hexagonal In$_{2}$Zn$_{2}$S$_{5}$ in No. 186 was studied in r2SCAN+rVV10, where its energy offset between the first and second valence bands equals 0.00 eV.

beta-barium tetraborate was studied in r2SCAN, where its energy offset between the first and second valence bands equals 0.00 eV.

Within r2SCAN, rhombohedral PbLi$_{2}$P$_{2}$O$_{7}$ in No. 155 is found to have an energy offset between the first and second valence bands of 0.48 eV.

Within r2SCAN+rVV10, monoclinic YTbNa$_{2}$Se$_{4}$ in No. 10 is found to have an energy offset between the first and second valence bands of 0.00 eV.

Ag₂BeSiSe₄ in I-4, no. 82 was studied in r2SCAN, where its energy offset between the first and second valence bands equals 0.24 eV.

Within r2SCAN+rVV10, C7H7N3O2S in P-1 is found to have an energy offset between the first and second valence bands of 0.01 eV.

Within r2SCAN, Na7Al3O8 in P-1 is found to have an energy offset between the first and second valence bands of 0.00 eV.

Within r2SCAN+rVV10, monoclinic C$_{14}$H$_{15}$BrN$_{2}$O in No. 4 is found to have an energy offset between the first and second valence bands of 0.00 eV.